Calculations on trigonal Te (+1.2% [1-100] uniaxial strain) with DFT (PBEsol) yield a mean ε_trans of -0.309 %.
Calculations on Mo2N4TaW in P3m1 (-0.5% [0001] uniaxial strain) with DFT (PBEsol) yield a mean ε_trans of 0.130 %.
With r2SCAN meta-GGA, we obtain for MgO6Zn5 in P3m1 (+1% [1-100] uniaxial strain) a mean ε_trans of -0.329 %.
Calculations on WZ InP (-0.8% [1-100] uniaxial strain) with DFT (PBEsol) yield a mean ε_trans of 0.222 %.
Calculations on HfO4Zr in P-4m2 (+1% [001] uniaxial strain) with DFT (PBE) yield a mean ε_trans of -0.093 %.
With DFT (PBEsol), we obtain for AlGa3O6 in R3 (-2.4% [1-100] uniaxial strain) a mean ε_trans of 0.731 %.
Calculations on Cd7S4Te4Zn in R3m (+3% [0001] uniaxial strain) with DFT (PBEsol) yield a mean ε_trans of -0.942 %.
With DFT (PBEsol), we obtain for Si-II (+4.5% [110] uniaxial strain) a mean ε_trans of -1.385 %.